According to DFT-PBEsol, ScSr2SbO6 (space group I4/m, no. 87) ((110) plane strained biaxially by +1.6%, remaining dimensions unchanged) has a low-frequency dielectric constant of 26.6. In experiments on unstrained ScSr2SbO6 (tetragonal), the static permittivity is 12.5 (at 1 MHz).